Simulation summary

Task: estimate the RPBE result for InAlPSb [Pmm2].
Answer: calculated band gap 0.24 eV

Q: What does r2SCAN+rVV10 give for MgGe2PbO5 [P3m1] (at 0.5 GPa) (remark: doubtful: it relaxed to a cell whose proportions differ from the given one's by over 8%)?
A: The calculated band gap is 0.10 eV.